| Formula | Space group | Functional | Refractive indices for light polarised (across c) | Refractive indices for light polarised (along c) |
|---|---|---|---|---|
| tetragonal ordered MgSn0.5Ge0.5P2 | No. 82 | r2SCAN | 2.839 | 2.947 |